With PBEsol, we obtain for In2AlGaO6 (space group P-6m2) (1 + 1 superlattice) an effective mass of electrons of 0.23 m₀.
Calculations on AgAuO (space group Cmme) with AM05 (remark: doubtful: it relaxed to a cell whose proportions differ from the given one's by over 8%) yield an effective mass of electrons of 0.45 m₀.
With PBEsol, we obtain for InBN2 (space group P3m1) an effective mass of electrons of 0.17 m₀.
With WC, we obtain for MgZnPI (space group Pm) (1 + 1 superlattice) an effective mass of electrons of 0.18 m₀.